Simulation summary

We ran r²SCAN on CdZr₂N (space group #194) and found that its calculated E_gap is 0.0 eV.